Simulation summary

We ran PET-OMat-S (machine-learned potential) on Ba4Zn6TlCdSn8 (space group I-42m) and found that its lowest zone-center optical phonon frequency (negative if imaginary) is 29.82 cm^-1.
When MgIn2SnN4 (space group Pmm2) is calculated with PET-MAD-S 1.6 (machine-learned potential), the lowest zone-center optical phonon frequency (negative if imaginary) is 67.80 cm^-1.
When Lu3NbO7 (space group Pnma, No. 62) is calculated with HSEsol, the lowest zone-center optical phonon frequency (negative if imaginary) is 39.28 cm^-1.
When B6PN3Sb2 (space group P3m1) is calculated with GAM, the lowest zone-center optical phonon frequency (negative if imaginary) is 40.80 cm^-1.
We ran MACE-MPA-0 (machine-learned potential) on Ag4Al5Co (space group P4/mmm, No. 123) and found that its lowest zone-center optical phonon frequency (negative if imaginary) is 26.12 cm^-1.
When C4CrTiV2 (space group R3m, No. 160) is calculated with SevenNet-l3i5 (machine-learned potential), the lowest zone-center optical phonon frequency (negative if imaginary) is 87.02 cm^-1.
When C5H10CdN4O4S2 (space group P212121) is calculated with rVV10, the lowest zone-center optical phonon frequency (negative if imaginary) is 36.50 cm^-1.
When Ni4SnU (space group F-43m, No. 216) is calculated with MACE-MPA-0 (machine-learned potential), the lowest zone-center optical phonon frequency (negative if imaginary) is 57.74 cm^-1.
When Ni3Si5Ta (space group Imm2, No. 44) is calculated with MACE-MPA-0 (machine-learned potential), the lowest zone-center optical phonon frequency (negative if imaginary) is 94.18 cm^-1.
When NbO6Sr2Ti (space group C2/m, No. 12) is calculated with DFT-PBEsol, the lowest zone-center optical phonon frequency (negative if imaginary) is 34.59 cm^-1.
We ran PET-MAD-S 1.6 (machine-learned potential) on La4Li3Rh (space group Pmm2, No. 25) (remark: doubtful: it relaxed to a cell whose proportions differ from the given one's by over 8%) and found that its lowest zone-center optical phonon frequency (negative if imaginary) is 21.61 cm^-1.
When HfSi2Zr (space group P4/mmm, No. 123) (+1% [100] uniaxial strain) is calculated with DFT-PBEsol, the lowest zone-center optical phonon frequency (negative if imaginary) is 92.22 cm^-1.
When hcp Ru (space group P63/mmc) is calculated with DFT-PBEsol, the lowest zone-center optical phonon frequency (negative if imaginary) is 201.5 cm^-1.
When Y2FeMoCSi2 (space group Cm) is calculated with PET-OMat-S (machine-learned potential), the lowest zone-center optical phonon frequency (negative if imaginary) is 139.6 cm^-1.
When Ga4MnRu3 (space group P4/mmm, No. 123) is calculated with PET-OMat-S (machine-learned potential), the lowest zone-center optical phonon frequency (negative if imaginary) is 62.67 cm^-1.
When YInRu2O7 (space group Imma) is calculated with SevenNet-l3i5 (machine-learned potential) (remark: not the ground state), the lowest zone-center optical phonon frequency (negative if imaginary) is 62.40 cm^-1.
When AgAuBi2Sr2 (space group P-4m2, No. 115) is calculated with PET-OMat-S (machine-learned potential), the lowest zone-center optical phonon frequency (negative if imaginary) is 42.33 cm^-1.
When TiMnO4 (space group P21/c) is calculated with SevenNet-0 (machine-learned potential), the lowest zone-center optical phonon frequency (negative if imaginary) is 69.44 cm^-1.
We ran DFT-PBEsol on BaHgI2O2Pb (space group Cm, No. 8) and found that its lowest zone-center optical phonon frequency (negative if imaginary) is 42.98 cm^-1, its average ε∞ is 5.796 and its polarization-averaged long-wavelength refractive index is 2.407.
When Cd2STe3Zn2 (space group R3m, No. 160) is calculated with Stillinger-Weber (force field), the lowest zone-center optical phonon frequency (negative if imaginary) is 38.72 cm^-1.
When Ag2MgMoSe4 (space group I-4, No. 82) is calculated with PET-OMat-S (machine-learned potential) (remark: not the ground state), the lowest zone-center optical phonon frequency (negative if imaginary) is 37.23 cm^-1.
We ran HSE06+D3(BJ) on C6H14O5 (space group C2, No. 5) (at 1.5 GPa) and found that its lowest zone-center optical phonon frequency (negative if imaginary) is 79.92 cm^-1.
We ran PET-OMAD-S+D3(BJ) (machine-learned potential) on C3H6N8 (space group P-1) (at 1 GPa) and found that its lowest zone-center optical phonon frequency (negative if imaginary) is 57.70 cm^-1.
When AuAlF5 (space group P4/n) is calculated with rVV10, the lowest zone-center optical phonon frequency (negative if imaginary) is 21.87 cm^-1.